DFT results

AgAl2Cu4, (100) slab, ca. 8 Å thick, in the ordered crystal's own setting, outermost Ag sites occupied by Ni
functional: r2SCAN meta-GGA
work function Φ: 4.24 eV